DFT results

FeNiRh4Ga2 (P4/mmm) / r2SCAN + spin-orbit coupling / magnetocrystalline anisotropy constant: 0.68 MJ/m³ / E_MAE: 0.22 meV per magnetic atom / magnetic anisotropy field H_K: 2.4 T / dimensionless magnetic hardness (κ): 1.31 / upper limit of the energy product: 100 kJ/m³
ZnMnInS4 (Imma) / r2SCAN + spin-orbit coupling / magnetocrystalline anisotropy constant: 0.070 MJ/m³ / E_MAE: 0.061 meV per magnetic atom / magnetic anisotropy field H_K: 0.53 T / dimensionless magnetic hardness (κ): 0.89 / upper limit of the energy product: 22 kJ/m³
Cr2ZnC (P63/mmc) / r2SCAN + spin-orbit coupling / magnetocrystalline anisotropy constant: 0.13 MJ/m³ / E_MAE: 0.018 meV per magnetic atom
MnPt3Te8 (R-3m) / r2SCAN + spin-orbit coupling / magnetocrystalline anisotropy constant: 0.42 MJ/m³ / E_MAE: 0.87 meV per magnetic atom
CoNi3As2 (Ibam) / r2SCAN + spin-orbit coupling / magnetocrystalline anisotropy constant: 0.071 MJ/m³ / E_MAE: 0.033 meV per magnetic atom
Rb3V2Cl9 (P63/mmc) / r2SCAN + spin-orbit coupling / magnetocrystalline anisotropy constant: -0.14 MJ/m³ / E_MAE: -0.16 meV per magnetic atom
Zr2Cr3Ru (Cmcm) / r2SCAN + spin-orbit coupling / magnetocrystalline anisotropy constant: 0.44 MJ/m³ / E_MAE: 0.090 meV per magnetic atom / magnetic anisotropy field H_K: 4.0 T / dimensionless magnetic hardness (κ): 2.70 / upper limit of the energy product: 15 kJ/m³
Mn2Pd3Pt4 (C2/m) / r2SCAN + spin-orbit coupling / magnetocrystalline anisotropy constant: 3.46 MJ/m³ / E_MAE: 1.5 meV per magnetic atom
Fe2Co3Ge (P-3m1) / r2SCAN + spin-orbit coupling / magnetocrystalline anisotropy constant: -0.23 MJ/m³ / E_MAE: -0.020 meV per magnetic atom
SrVHO2 (P4/mmm) / r2SCAN + spin-orbit coupling / magnetocrystalline anisotropy constant: -0.37 MJ/m³ / E_MAE: -0.13 meV per magnetic atom
Mg2FeRh4Sn (P4/mmm) / r2SCAN + spin-orbit coupling / magnetocrystalline anisotropy constant: -0.25 MJ/m³ / E_MAE: -0.18 meV per magnetic atom
Zr2CoPt3Si4 (P-4m2) / r2SCAN + spin-orbit coupling / magnetocrystalline anisotropy constant: -0.58 MJ/m³ / E_MAE: -0.56 meV per magnetic atom
V5Ga4 (I4/mmm) / r2SCAN + spin-orbit coupling / magnetocrystalline anisotropy constant: -0.28 MJ/m³ / E_MAE: -0.044 meV per magnetic atom
La12Co6Ni (Im-3) / r2SCAN + spin-orbit coupling / magnetocrystalline anisotropy constant: 0.047 MJ/m³ / E_MAE: 0.025 meV per magnetic atom
Sr2LaRuO6 (C2/m) / r2SCAN + spin-orbit coupling / magnetocrystalline anisotropy constant: 0.11 MJ/m³ / E_MAE: 0.11 meV per magnetic atom
La2Co3IrP4 (P-4m2) / r2SCAN + spin-orbit coupling / magnetocrystalline anisotropy constant: 1.39 MJ/m³ / E_MAE: 1.3 meV per magnetic atom
Cr2Rh3Pt3 (Pmmm) / r2SCAN + spin-orbit coupling / magnetocrystalline anisotropy constant: 0.48 MJ/m³ / E_MAE: 0.17 meV per magnetic atom
NaHf2VF11 (C2/m) / r2SCAN + spin-orbit coupling / magnetocrystalline anisotropy constant: 0.036 MJ/m³ / E_MAE: 0.049 meV per magnetic atom
CrZn12 (I4/mmm) / r2SCAN + spin-orbit coupling / magnetocrystalline anisotropy constant: -0.0003 MJ/m³
Ni12PtGa3 (P4/mmm) / r2SCAN + spin-orbit coupling / magnetocrystalline anisotropy constant: -2.54 MJ/m³ / E_MAE: -0.22 meV per magnetic atom
ZrV2 (P63/mmc) / r2SCAN + spin-orbit coupling / magnetocrystalline anisotropy constant: 0.10 MJ/m³ / E_MAE: 0.017 meV per magnetic atom / magnetic anisotropy field H_K: 1.2 T / dimensionless magnetic hardness (κ): 1.59 / upper limit of the energy product: 10 kJ/m³
YV4Fe8 (I4/mmm) / r2SCAN + spin-orbit coupling / magnetocrystalline anisotropy constant: 0.24 MJ/m³ / E_MAE: 0.022 meV per magnetic atom / magnetic anisotropy field H_K: 0.83 T / dimensionless magnetic hardness (κ): 0.75 / upper limit of the energy product: 106 kJ/m³
TaMn2Ga5 (I4/mmm) / r2SCAN + spin-orbit coupling / magnetocrystalline anisotropy constant: 0.27 MJ/m³ / E_MAE: 0.099 meV per magnetic atom / magnetic anisotropy field H_K: 1.1 T / dimensionless magnetic hardness (κ): 0.97 / upper limit of the energy product: 72 kJ/m³
TiMn4Al3 (P4/mmm) / r2SCAN + spin-orbit coupling / magnetocrystalline anisotropy constant: 0.093 MJ/m³ / E_MAE: 0.017 meV per magnetic atom / magnetic anisotropy field H_K: 0.21 T / dimensionless magnetic hardness (κ): 0.30 / upper limit of the energy product: 153 kJ/m³